First-principles data

Calculations on scandium trialuminide (Al3Sc) (#221) (L12 structure, in uniaxial strain normal to (100), lateral lattice held) with r2SCAN meta-GGA (remark: not checked against measurements; in r2SCAN an instability sets in before the peak) yield a uniaxial-strain ideal strength σ_ideal at the first Cauchy stress maximum of 19.2 GPa, an engineering tensile strain at peak stress of 30 % and an ideal-strength-to-longitudinal-modulus ratio (σ_ideal/M) of 0.093.